{"compound": "AlB2-type ScB2", "method": "Meep, on r²SCAN", "ER of the wire-grid polarizer (WGP) at 365 nm [dB]": 23.7, "optical transmission through the wire-grid polarizer (WGP) at 365 nm [%]": 66}
{"compound": "HfGa4C4", "space_group": "P-3m1", "method": "Meep, on r²SCAN", "ER of the wire-grid polarizer (WGP) at 365 nm [dB]": 15.3, "optical transmission through the wire-grid polarizer (WGP) at 365 nm [%]": 75}
{"compound": "MnP-type WP", "space_group": "Pnma", "method": "Meep, on r²SCAN", "ER of the wire-grid polarizer (WGP) at 365 nm [dB]": 34.5, "optical transmission through the wire-grid polarizer (WGP) at 365 nm [%]": 64}
{"compound": "WGe2", "space_group": "I4/mmm", "method": "Meep, on r²SCAN", "ER of the wire-grid polarizer (WGP) at 365 nm [dB]": 43.7, "optical transmission through the wire-grid polarizer (WGP) at 365 nm [%]": 63}
{"compound": "PaPb3", "space_group": "Pm-3m", "system": "gap: HSE06, wavelength: 365, period: 100, width: 30, height: 150", "method": "Meep, on PBEsol", "ER of the wire-grid polarizer (WGP) at 365 nm [dB]": 32.4, "optical transmission through the wire-grid polarizer (WGP) at 365 nm [%]": 70}
{"compound": "Heusler ScNi2Al", "method": "Meep, on r²SCAN", "ER of the wire-grid polarizer (WGP) at 365 nm [dB]": 23.1, "optical transmission through the wire-grid polarizer (WGP) at 365 nm [%]": 65}
{"compound": "Y4AsS2", "space_group": "Cmcm", "method": "Meep, on r²SCAN", "ER of the wire-grid polarizer (WGP) at 365 nm [dB]": 15.2, "optical transmission through the wire-grid polarizer (WGP) at 365 nm [%]": 66}
{"compound": "hexagonal Sc3In", "space_group": "P63/mmc", "method": "Meep, on r²SCAN", "ER of the wire-grid polarizer (WGP) at 365 nm [dB]": 22.3, "optical transmission through the wire-grid polarizer (WGP) at 365 nm [%]": 65}
{"compound": "YWB4", "space_group": "Pbam", "method": "Meep, on r²SCAN with the gap of HSE06", "ER of the wire-grid polarizer (WGP) at 365 nm [dB]": 35.4, "optical transmission through the wire-grid polarizer (WGP) at 365 nm [%]": 64}
{"compound": "Sc2NiAs", "space_group": "Amm2", "method": "Meep, on r²SCAN", "ER of the wire-grid polarizer (WGP) at 365 nm [dB]": 21.8, "optical transmission through the wire-grid polarizer (WGP) at 365 nm [%]": 65}
{"compound": "LaCu6Si2", "space_group": "P4/mmm", "method": "Meep, on r²SCAN", "ER of the wire-grid polarizer (WGP) at 365 nm [dB]": 22.0, "optical transmission through the wire-grid polarizer (WGP) at 365 nm [%]": 65}
{"compound": "HgTiS2", "space_group": "R-3m", "method": "Meep, on r²SCAN+rVV10", "ER of the wire-grid polarizer (WGP) at 365 nm [dB]": 11.3, "optical transmission through the wire-grid polarizer (WGP) at 365 nm [%]": 70}
{"compound": "Gd2Ru2O7", "space_group": "Fd-3m", "method": "Meep, on r²SCAN with the gap of HSE06", "ER of the wire-grid polarizer (WGP) at 365 nm [dB]": 10.5, "optical transmission through the wire-grid polarizer (WGP) at 365 nm [%]": 78}
{"compound": "ScNiB4", "space_group": "Pbam", "method": "Meep, on r²SCAN", "ER of the wire-grid polarizer (WGP) at 365 nm [dB]": 29.2, "optical transmission through the wire-grid polarizer (WGP) at 365 nm [%]": 65}
{"compound": "La2GdSi2", "space_group": "P4/mbm", "method": "Meep, on r²SCAN", "ER of the wire-grid polarizer (WGP) at 365 nm [dB]": 24.5, "optical transmission through the wire-grid polarizer (WGP) at 365 nm [%]": 65}
{"compound": "Ni3AlO6", "space_group": "P-3m1", "method": "Meep, on r²SCAN", "ER of the wire-grid polarizer (WGP) at 365 nm [dB]": 12.6, "optical transmission through the wire-grid polarizer (WGP) at 365 nm [%]": 69}